HSE06 on r2SCAN geometries gives an O atom (bonded to 3 In; 2.87 Å from the defect) at interstitial H (charge -1; as a hydroxyl; nearest metals Zn at 2.3 Å, Ga at 2.3 Å, In at 2.6 Å, In at 2.8 Å and In at 2.8 Å) in low-density amorphous InGaZnO₄ (4.75 g/cm³) (remark: such values missed their lab check; a learned potential made the glass; it may ionize in a larger cell; metals trap two of the electrons, and in HSE06 such forms are almost never as stable as charge +1; includes a lasting rearrangement of the glass) a quadrupole coupling C_Q of ¹⁷O of 6.01 MHz.